We ran r2SCAN on the CsCl-type IrAl(110) / 4 atomic planes of rock-salt TiN(001) / CsCl-type IrAl(110) junction (bottom-up layer order, 7:10:7 surface meshes in the common cell, largest strain 0.6%, in-plane misorientation of close-packed rows 9° between layers 1 and 2 and 9° between layers 2 and 3) (remark: an idealized interface) and found that its interlayer spacing (between the TiN and the upper IrAl) is 2.56 Å, its shortest N-Al distance (between the TiN and the upper IrAl) is 2.17 Å, its shortest N-Ir distance (between the TiN and the upper IrAl) is 2.28 Å, its shortest Ti-Al distance (between the TiN and the upper IrAl) is 2.89 Å and its shortest Ti-Ir distance (between the TiN and the upper IrAl) is 2.45 Å.